PBEsol on HSE06 geometries predicts that the niobium-vacancy pair (Nb_Hf–V_O) in m-hafnium oxide (charge +2, spin 1/2, on the O site with 3 Hf at a mean 2.08 Å, about C1 symmetry, nucleus: O with 1 Nb at 2.07 Å and 3 Hf at 2.17 to 2.36 Å, 2.07 Å from the atom with the most spin) has a ¹⁷O isotropic hyperfine coupling constant of -3.91 MHz, an anisotropic ¹⁷O hyperfine coupling constant b (A∥ = a + 2b) of -5.97 MHz, a ¹⁷O quadrupolar coupling constant CQ of -1.48 MHz and an atomic spin population (Voronoi partitioning) of 0.071 electrons.
PBEsol on HSE06 geometries gives Mg on Al's site next to Mg on Al's site in α-Al2O3 (R-3c) (charge +1, spin 3/2, about C1 symmetry, nucleus: O with 2 Al at 1.83 to 1.97 Å and 2 Mg at 1.99 to 2.28 Å, with the most spin, mean of 2 alike) (remark: the ground state is unsure) a ¹⁷O isotropic hyperfine coupling constant of -6.69 MHz, an anisotropic ¹⁷O hyperfine coupling constant b (A∥ = a + 2b) of -24.5 MHz, a ¹⁷O quadrupolar coupling constant CQ of -7.69 MHz and an atomic spin population (Voronoi partitioning) of 0.501 electrons.
HSE06 predicts that Pt on Zr's site in monoclinic ZrO2 (P21/c) (charge -1, spin 1/2, about C1 symmetry, nucleus: O with 3 Zr at 2.08 to 2.19 Å and 1 Pt at 2.29 Å, 2.29 Å from the atom with the most spin) (remark: this charge is never the stable one) has a ¹⁷O isotropic hyperfine coupling constant of -95.5 MHz, an anisotropic ¹⁷O hyperfine coupling constant b (A∥ = a + 2b) of -16.3 MHz, a ¹⁷O quadrupolar coupling constant CQ of -2.39 MHz, a quadrupolar asymmetry parameter ηQ of 0.16, an atomic spin population (Voronoi partitioning) of 0.112 electrons and a l = 0 projected spin population in the atom's PAW sphere of 0.011 electrons.
DD-PBE0 on HSE06 geometries predicts that the iron-hydrogen pair (Fe_Ga–Hᵢ) in monoclinic gallium oxide (charge 0, spin 2, on the Ga site with 6 O at a mean 2.00 Å, about C1 symmetry, nucleus: O with 3 Ga at 1.84 to 2.03 Å and 1 Fe at 2.17 Å, 2.17 Å from the atom with the most spin) has a ¹⁷O isotropic hyperfine coupling constant of -10.4 MHz, an anisotropic ¹⁷O hyperfine coupling constant b (A∥ = a + 2b) of -2.05 MHz and an atomic spin population (Voronoi partitioning) of 0.038 electrons.
PBEsol on HSE06 geometries gives the fluorine-tungsten pair (F_O–W_Hf) in ordered Hf₀.₅Zr₀.₅O₂ (Pc) (polar orthorhombic phase, Hf and Zr in alternate (001) planes, charge -1, spin 1, on the O site with 2 Hf and 1 Zr at a mean 2.11 Å, about C1 symmetry, nucleus: O with 2 Zr at 1.99 to 2.10 Å and 1 W at 2.06 Å, 2.06 Å from the atom with the most spin) a ¹⁷O isotropic hyperfine coupling constant of -0.58 MHz, an anisotropic ¹⁷O hyperfine coupling constant b (A∥ = a + 2b) of -3.37 MHz and an atomic spin population (Voronoi partitioning) of 0.102 electrons.
DD-PBE0 on HSE06 geometries predicts that S on O's site next to interstitial O in alpha-quartz SiO2 (P3221) (charge -1, spin 1/2, about C1 symmetry, nucleus: O with 2 Si at 1.60 to 1.64 Å, 3.03 Å from the atom with the most spin) (remark: this charge is never the stable one) has a ¹⁷O isotropic hyperfine coupling constant of -2.21 MHz, an anisotropic ¹⁷O hyperfine coupling constant b (A∥ = a + 2b) of -1.49 MHz, a ¹⁷O quadrupolar coupling constant CQ of -5.85 MHz and an atomic spin population (Voronoi partitioning) of 0.010 electrons.